Simulation summary

r2SCAN on HSE06 geometries predicts that the O–Si complex (ON–SiB) in cubic BN (space group #216) (charge +1, spin 1/2, about Cs symmetry, nucleus: O with 2 B at 1.51 Å and 1 Si at 1.66 Å, part of the defect, 2.09 Å from the atom with the most spin) (remark: this charge is never the stable one) has a ¹⁷O quadrupole coupling constant of 5.96 MHz and a net spin within the atom's Voronoi cell of 0.120 electrons. r2SCAN+rVV10 predicts that the band of the up-and-down vibration of H bonded to three Mo (mixed with the in-plane vibration of H bonded to three Mo; one mode per cell) at the reacting site after the step SiHMe3 → SiMe3* + H* on uncovered (110) face of molybdenum (1.1 nm² cell) (remark: not checked against measurements; the product may have lower forms) has a surface-normal component of the infrared intensity per cell of 0.3 km/mol. HSE06 gives the Sn–vacancy complex (SnZn–VZn) in sphalerite (ZnS) (in the lowest form on its migration path) (remark: a rival form or path lies close; not checked against measurements) a relaxation volume of the defect with charge 0 of 3.8 Å³. ωB97X-D3(BJ) gives the gas-phase protolysis SiH3N(CH3)2 + (CH3)3CNH2 → SiH2(N(CH3)2)(NHC(CH3)3) + H2 an entropy of activation at 298 K and 1 bar (singlet pathway, from separated reactants) of -194.6 J/(mol K) and a ZPE(TS) − ΣZPE(isolated reactants) for the singlet path of -3.3 kJ/mol. HSE06 ΔSCF on r2SCAN geometries predicts that a Zn atom (neighbours O at 1.93, 1.94, 2.00 and 2.00 Å; nearest metal Ga at 3.00 Å) in a-In–Ga–Zn–O with cation ratio In:Ga:Zn = 1:4:1 (defect-free, quenched sample 4) (remark: not checked against measurements; a learned potential made the glass) has a Zn 2p XPS binding energy shift vs. the mean over Zn atoms in the defect-free film of -0.30 eV. PBEsol gives the band of the bend of OH bonded to Si (mixed with the Si-O stretch of OH bonded to Si; motion of the slab's own bonds; 2 modes per cell) at the reacting site before the step O-H* + HfCp(NMe2)3 → O-Hf(C5H5)(NMe2)2* + HNMe2 on α-cristobalite SiO2(101) with a single-silanol density of 4.9 nm⁻² (1.6 nm² cell) (remark: such values missed their lab check in r2SCAN+rVV10) an intensity-weighted band centre (harmonic) of 991 cm⁻¹. B3LYP-D4/C-PCM gives the transition state in the aqueous cleavage of the Hf-O bond of Hf(OH)3-OSi(OH)3 (a cluster model of a silicate of Hf) by acid hydrolysis with H3O⁺ (3 further explicit waters, etchant at 1 mol/L, hydrolysis; at this point: Hf-O breaks) a length of the Hf–O bond to the leaving group of 2.772 angstrom and a magnitude of the imaginary wavenumber of 61 cm⁻¹. DD-r2SCAN gives a Be atom occupying an Al lattice site (BeAl) in sapphire (Al2O3) (net spin 2 μB at charge +1 and 1 μB at charge 0) a configuration coordinate displacement ΔQ for the +1/0 transition of 1.59 amu^½ Å and a maximum ionic displacement between the +1 and 0 charge states of 0.16 angstrom. CCSD(T)//ωB97X-D3(BJ) predicts that the gas-phase dissociative ionization e⁻ + GaBr3(SMe2) → GaBr2(SMe2)⁺ + Br + 2 e⁻ (remark: not checked against measurements) has a thermochemical reaction threshold ΔE(0 K) of 10.14 eV. ωB97X-D3(BJ) gives the transition state of the gas-phase protolysis W(CH3O)2F4 + CH3OH → W(CH3O)3F3 + HF (singlet path) a magnitude of the imaginary wavenumber of 273 cm⁻¹ and a Hirshfeld partial charge summed over the first reactant's atoms of -0.04 e. HSE06-D3(BJ)//r2SCAN+rVV10 gives the reaction N-H* + TiCp(NMe2)3 → N-Ti(C5H5)(NMe2)2* + HNMe2 (first ligand exchange) on β-Si3N4(0001) with 6.0 NH2 and 6.0 NH per nm² (1.50 nm² cell) a slab LUMO energy relative to vacuum after the reaction step (any gaseous product removed) of -1.29 eV. rev-vdW-DF2 predicts that cyclo[CH2CH2CH2CHCH] adsorbed on Al-terminated D023-ZrAl3(110) (remark: this method missed its lab check on binding energies) has a Gibbs adsorption energy within the harmonic approximation at 200 °C and 10 Pa of 0.34 eV, a Gibbs adsorption energy within the harmonic approximation at 300 °C and 10 Pa of 0.61 eV and a Gibbs adsorption energy within the harmonic approximation at 400 °C and 10 Pa of 0.87 eV. ωB97X-D3(BJ) predicts that the product complex (PC) for the ligand exchange TaH(CH3)3Cl(g) + AlH3(g) → TaH2(CH3)3(g) + AlH2Cl(g) (singlet) has a Mayer bond order of the additional H–Al bond between the two reactants of 0.42 and a Hirshfeld partial charge summed over the first reactant's atoms of -0.04 e. PBE0-D3(BJ)/SMD//B3LYP-D4 predicts that H3O⁺-assisted hydrolysis of Ti(OH)2F–OTi(OH)3 (a cluster mimicking TiO2) at the Ti–O bond in water (3 further explicit waters, etchant at 1 mol/L, hydrolysis) (remark: this method missed its lab check; includes the metal's uptake of water; the metal may hold too few waters; forms with a further bridge, which can be much lower, were left out) has a ΔG(separated reactants → reactant complex) at 25 °C of -6.3 kJ/mol, a relative Gibbs free energy of the Ti–O cleavage TS at 25 °C (separated reactants = 0) of 39.7 kJ/mol and a relative free energy of the product complex (PC) at 25 °C, with the sum of the isolated reactants set to zero of 24.3 kJ/mol. CCSD(T)//ωB97X-D3(BJ) predicts that the gas-phase ion-pair formation e⁻ + Ti(allyl)Cl3 → Ti(allyl)Cl2⁺ + Cl⁻ + e⁻ (remark: not checked against measurements; some of this molecule's thresholds have a large triples correction) has a thermochemical reaction threshold ΔE(0 K) of 7.64 eV. r2SCAN+rVV10 predicts that a shorted capacitor of wurtzite AlN (0001) between Al(111) electrodes (8 cation planes thick, fcc Al strained to fit the film, abrupt single-domain model, polarized from bottom to top, with one N vacancy in the layer of cation plane 4 from the bottom, one per 58 Å², neutral cell, planes counted from the interface that the polarization points away from) (remark: not checked against measurements; an electrode reconstructed) has a local cation–anion polar displacement normal to the interface at cation plane 1 of 0.53 angstrom, a local cation–anion polar displacement normal to the interface at cation plane 2 of 0.54 angstrom, a local cation–anion polar displacement normal to the interface at cation plane 3 of 0.54 angstrom, a local cation–anion polar displacement normal to the interface at cation plane 4 of 0.60 angstrom, a local cation–anion polar displacement normal to the interface at cation plane 5 of 0.62 angstrom and a local cation–anion polar displacement normal to the interface at cation plane 6 of 0.62 angstrom. rev-vdW-DF2//r2SCAN+rVV10 predicts that the reaction Hf* + 4 F* + 2 N2H4(g) → Hf vacancy + HfF4(N2H4)2(g) at a top Hf atom (originally bonded to 6 F; already out on the surface, 6.3 Å from its lattice site) on F-terminated m-HfO2(-111) (18.3 F nm⁻²) (in a rebuilt form of the surface, 1.31 nm² cell) (remark: not checked against measurements; the surface has many rebuilt forms, and lower ones may exist; the surface is metastable, as it has a lower form) has an overall reaction energy per removed atom of -0.05 eV. DD-PBE0 on HSE06 geometries gives Y on Hf's site in HfO2 (space group Pca21) (charge 0, spin 1/2, about C1 symmetry, nucleus: Hf with 7 O at 2.03 to 2.25 Å, 2.25 Å from the atom with the most spin) (remark: a lower, rearranged state exists; the defect's images may have set the spin's place; the electron may be partly the host's own) a net spin within the atom's Voronoi cell of -0.004 electrons. PBEsol on r2SCAN+rVV10 geometries gives an unsupported 6-cation-layer ZrO2 (010) slab cleaved from the antipolar Pbca phase (indexed on a 10.1 × 5.3 × 5.1 Å cell, with 2 HF taken up on each face per 51 Å² cell) (remark: not checked against measurements) a γ_surf (mean of both faces, relative to the crystal and free HF at 0 K) of 0.1 J m-2, an energy with respect to the bulk monoclinic (P21/c) phase and isolated HF at 0 K of 70.3 meV per cation and an E(parent bulk) − E(monoclinic P21/c bulk) of 41.0 meV per cation. rev-vdW-DF2 gives the reaction Ir(acac)(CO)2* + O* → Ir(CO)2* + CH3C(O)2CHC(CH3)O* on Ir(111) precovered with 7.4 O per nm² (1.61 nm² cell, acac: acetylacetonate) (remark: this method missed its lab check on clean surfaces' barriers; the barrier may be far too high, as the path may not begin at the reactant's lowest pose; the barrier may be too low, as DFT didn't follow the whole path; DFT didn't follow the whole path) an energy barrier measured from the isolated adsorbed reactants of 2.72 eV. r2SCAN predicts that tetragonal RuO2 (space group #136) (rutile-type structure, in tension along [100], other stresses relaxed) (remark: this method missed its lab check; run without spin, though a magnetic state lies lower at the highest stress; in r2SCAN an instability sets in before the peak) has a theoretical tensile strength, taken at the first true-stress peak of 46.5 GPa and a theoretical strength as a fraction of the modulus of elasticity E of 0.489. r2SCAN predicts that the Ca–F complex (Ca_Ga–F_i) in GaN (charge -1, C1 symmetry, local vibrational mode: the 2nd highest of 9, mostly of atoms other than the defect's F) (remark: may lie within the host's longitudinal optical band) has a harmonic ¹⁴N → ¹⁵N isotope shift for an N atom 2.33 Å from the defect F atom of -19.8 cm⁻¹. RPBE on r2SCAN geometries gives an P atom inserted into amorphous W64B20N16 (relaxed from the largest voids, mean over sites) (remark: not checked against measurements; a learned potential made the glass) an incorporation energy with respect to bulk P of 0.01 eV. r2SCAN gives an O atom (bonded to 2 In and 2 Zn; 2.79 Å from the defect) at an O vacancy holding one H (charge -1; as H on metal; the missing O was bonded to 1 In and 2 Zn; nearest metals Zn at 1.8 Å, In at 2.4 Å, Zn at 2.4 Å, In at 3.4 Å and Zn at 3.7 Å) in In-Zn-O in the amorphous phase (In:Zn at. ratio 1:1) (remark: not checked against measurements; a learned potential made the glass; it may ionize in a larger cell; metals trap two of the electrons, and in HSE06 such forms are almost never as stable as charge +1; without the cell's charged background, about 0.2 eV higher per unit of positive charge; with the core hole its sign may differ) an initial-state O 1s core-level binding energy shift relative to the O average in the defect-free film of 0.15 eV and a defect-induced initial-state shift in the O 1s binding energy of the same atom of 0.07 eV. HSE06 predicts that interstitial H in amorphous SnO2 (156-atom sample no. 1) (remark: a learned potential made the glass; the activation energy is too high, to judge by measurements on In-Ga-Zn oxides) has a long-range migration enthalpy Em from the ground-state site, q = +1 of 1.36 eV. HISS gives N on O's site near the interface of Al2O3 on Al0.25Ga0.75N(0001) (2.8 Å into the amorphous Al2O3 from interface 1, the Ga face, (0001), of Al0.25Ga0.75N against Al2O3, at a site bonded to 4 Al) (remark: one site in one model; a metastable level in HSE06; the same calculation in HSE06 missed its lab check) an Et − Ev (0/-1), Al0.25Ga0.75N of 1.39 eV. HSE06 on r2SCAN geometries (VASP) predicts that interstitial Cu at the coherent twin boundary on (111) in cubic GaP (space group #216) (a rotation twin, charge +1) (remark: not checked against measurements; uncertain by about 0.005 eV from the potential step across the fault) has a minimum segregation energy over sites in the planar fault, for the side of the polar fault on which the defect has the lower energy, negative if bound to the fault of -0.014 eV. HSE06-D3(BJ)//r2SCAN+rVV10 predicts that the etch step (*Si)GeCl3 + *Si-Cl → *Si-*Si + GeCl4(g), where the two that stay were already bonded before the step (GeCl4 leaving, with a neighbour's Cl; once the site has reacted with 2 HCl) on Si0.5Ge0.5(100)-(2×1), with one Cl on each dimer atom (at the Ge that starts bonded to Cl at 2.15, Cl at 2.16, Cl at 2.16 and Si at 2.45 Å, whose 2.45 Å bond breaks, 1.22 nm² cell) (remark: includes the strain of a crowded layer; its electronic state is in doubt; its k-points omit Γ, so the gap may be too wide; one random arrangement of the alloy; the saddle covers only part of the step) has a calculated thin-slab band gap including surface states at the transition state of 0.30 eV. r2SCAN+rVV10 predicts that selenium-substituted monoclinic HfO2, space group P21/c, with Se on 1.56% of anion sites (stress-free, Hf32O63Se cell) (remark: not checked against measurements) has a ΔE vs. Pca2_1 of -50.8 meV per formula unit. HSE06 on r2SCAN geometries predicts that an O atom (bonded to 3 Ga; 3.78 Å from the defect) at an O vacancy holding one H (charge -1; as H on metal; the missing O was bonded to 3 Ga; nearest metals Ga at 1.5 Å, Ga at 1.7 Å, Ga at 2.0 Å, Ga at 3.1 Å and Ga at 3.3 Å) in Ga2O3 in the amorphous state (remark: such values missed their lab check; a learned potential made the glass; metals trap two of the electrons) has a C_Q(¹⁷O) of 6.94 MHz. LDA predicts that perovskite CaTiO3 with 1 Ca replaced by La and 1 O by N in a supercell of 8 formula units (lowest arrangement found, stress-free, space group P1, pseudocubic axes a ≤ b ≤ c) (remark: not checked against measurements; the perovskite cell's tilts and polarity may come from its cation order) has an average cation–anion–cation bond angle between linked octahedra of 154.0 degrees and a largest deviation of α, β or γ from 90° of 0.9 degrees. r2SCAN with HSE06 band edges predicts that an Ag atom occupying a Te lattice site (AgTe) in alpha-TeO2 (in the growth that favours it most, with chemical potentials relative to the elements of 0 eV for Ag and -0.97 eV for Te) (remark: not checked against measurements) has a charge-state +1 formation energy (EF at the VB maximum) of 2.15 eV, a charge-state 0 formation energy (EF at the VB maximum) of 3.56 eV, a charge-state -1 formation energy (EF at the VB maximum) of 4.56 eV, a charge-state -2 formation energy (EF at the VB maximum) of 6.06 eV, a charge-state -3 formation energy (EF at the VB maximum) of 8.19 eV and a ΔHf (EF = E_VBM + Eg/2) of 1.89 eV.